Simulation summary

[r²SCAN] FeB2 (Pnma), (210) surface, no spin: surface energy γ = 2.77 J/m2
[r²SCAN] cubic perovskite TiCaO₃: mass per unit volume = 3.95 g/cm³, cohesion energy = 6.44 eV per atom [expt.: TiCaO3 (Pnma): density 4.1 g/cm³ (293 K)]
[r2SCAN+rVV10] GaPSe₂S₂(10-1) surface (C2): semilocal ionization energy = 6.23 eV, E_vac − E_CBM (semilocal DFT) = 4.34 eV
[r2SCAN+rVV10] ordered Mg₀.₂₅Hg₀.₇₅S (P-43m): magnetic moment = 0.00 μB per atom
[r²SCAN] InAu₂Y₂ (P4/mbm): incompressibility = 89 GPa
[r2SCAN+rVV10] CdHg₂Te₂S (Cmc2₁), Beᵢ center (remark: with one Cd atom pushed out of its site): volume occupied by a single inserted Be atom = -11.7 Å^3
[r²SCAN] Bi₂Ag₂Ba (P4/nmm): average vacancy-set energy = 0.72 eV
[GGA-PBEsol] Ga₂MgSiN₄ (Pmn2₁): mass per unit volume = 4.68 g/cm³, signed distance to the hull of all other phases (positive above) = 7 meV per atom
[r²SCAN] titanite (TiCaSiO₅) (C2/c), (100) surface: ionization potential (IP) = 6.91 eV
[r²SCAN] Ni₉Hf₂Mg (R-3m): highest magnetic moment on any atom = 0.27 μB, magnetisation μ_0M = 0.10 T, spin polarization ratio at the Fermi energy (absolute value) = 74 %, E(lowest non-FM order) − E(FM) = 6 meV per magnetic atom
[r²SCAN] MgGa2GeN4 (Pmn21), neutral N vacancy, N-rich: energy of formation = 3.83 eV
[r²SCAN] La3Au9In2 (Immm): mass per unit volume = 12.76 g/cm³, signed distance to the hull of all other phases (positive above) = 43 meV per atom, cohesion energy = 4.05 eV per atom, electronic density of states at the Fermi level N(E_F) = 0.44 per eV per atom
[HSE] Sc2In4O9 (P-3c1): calculated smallest direct gap = 4.14 eV
[r2SCAN+rVV10] orthorhombic SiAs₂: exfoliation energy = 19.6 meV/Å²
[r²SCAN] BaTi(PO4)2 (C2/m): enthalpy of formation = -2.98 eV per atom
[r2SCAN+rVV10] SnCuDy₃Se₇(10-11) surface (P6₃) (remark: may be polar): surface energy γ = 0.79 J/m2
[r²SCAN] InN (F-43m), Hᵢ center: binding energy E_b of one inserted H atom = -0.78 eV, volume occupied by a single inserted H atom = 7.5 Å^3, net cell magnetic moment change ΔM for one added H atom = 0.00 μB
[r²SCAN] Ti₆CN(11-21) surface (P-31c): surface energy γ = 2.36 J/m2
[r2SCANh] Ag₇La₈LiO₁₆ (P-1): calculated band-gap energy (incl. SOC) = 4.01 eV, mass per unit volume = 5.76 g/cm³, signed distance to the hull of all other phases (positive above) = 25 meV per atom
[r²SCAN] RuHf₁₅Si₁₆ (Cm): elastic shear modulus = 87 GPa, Young's modulus = 220 GPa
[DD-r2SCANH with spin-orbit coupling] Zn4TeS3 (P-43m): excess of the smallest direct bandgap over the fundamental bandgap at the DD-r2SCANH level = 0.00 eV
[r²SCAN] Ni21Ga2B6 (Fm-3m): mass per unit volume = 8.55 g/cm³, signed distance to the hull of all other phases (positive above) = -10 meV per atom, cohesion energy = 5.14 eV per atom, electronic density of states at the Fermi level N(E_F) = 0.53 per eV per atom
[the study of a defect in HSE06 (with r2SCAN's lattice and size correction)] lime (CaO), Ti_{Ca} center: HSE06 donor ionization energy = 1.03 eV, HSE06 defect acceptor level above the VBM = 5.16 eV, HSE06 depth of the defect's deepest level from the nearer band edge = 2.21 eV
[r2SCAN+U] Mn₂₄ClF₄₇ (P1): elastic shear modulus = 25 GPa, Young's modulus = 69 GPa